DFT results

Q: What does DFT-LDA give for NaMoIn2F6 [P4/mmm] (P4/mmm-type order, 67% pairs of dissimilar atoms) (remark: doubtful: it includes the strain energy of another functional's geometry)?
A: The energy relative to the Fm-3m order is 68.26 meV/atom.

Q: What does CHGNet 0.3.0 (machine-learned potential) give for Pb2HfNbO6 [P4/mmm] (P4/mmm order with 67% unlike pairs)?
A: The energy relative to the Fm-3m order is 1.660 meV/atom.

Task: estimate the DFT (PBEsol) result for barium magnesium tungstate [P4/mmm] (P4/mmm-type order, 67% pairs of dissimilar atoms).
Answer: energy relative to the Fm-3m order 94.17 meV/atom

Q: What does r2SCAN meta-GGA give for Sr2HgGe [P4/mmm] (P4/mmm order with 33% unlike pairs) (remark: doubtful)?
A: The energy relative to the Fm-3m order is 90.74 meV/atom.

Q: What does vdW-DF-C09 give for RhPdIn2 [Pm-3m] (remark: doubtful: it includes the strain energy of another functional's geometry)?
A: The energy relative to the Fm-3m order is -9.704 meV/atom.

Task: estimate the r2SCAN meta-GGA result for Sr2AgBi [Pm-3m] (remark: doubtful).
Answer: energy relative to the Fm-3m order 85.91 meV/atom

Task: estimate the HSE06 hybrid DFT result for magnesium fluorozirconate [P4/mmm] (P4/mmm-type order, 33% pairs of dissimilar atoms).
Answer: energy relative to the Fm-3m order 285.8 meV/atom

Q: What does DFT (PBEsol) give for Sc2RuAu [Pm-3m] (remark: doubtful)?
A: The energy relative to the Fm-3m order is -50.69 meV/atom.

Q: What does r2SCAN+rVV10 give for MgNi2Ga [P4/mmm] (remark: doubtful)?
A: The energy relative to the Fm-3m order is 16.87 meV/atom.

Task: estimate the r2SCAN meta-GGA result for magnesium hexafluorostannate [P4/mmm] (P4/mmm-type order, 67% pairs of dissimilar atoms).
Answer: energy relative to the Fm-3m order 85.73 meV/atom

Task: estimate the DFT-LDA result for Pt6CuSb [P4/mmm] (P4/mmm-type order, 33% pairs of dissimilar atoms) (remark: doubtful: it includes the strain energy of another functional's geometry).
Answer: energy relative to the Fm-3m order -11.49 meV/atom

Task: estimate the r2SCAN meta-GGA result for ZnMoF6 [P4/mmm] (P4/mmm-type order, 67% pairs of dissimilar atoms) (remark: doubtful).
Answer: energy relative to the Fm-3m order 18.70 meV/atom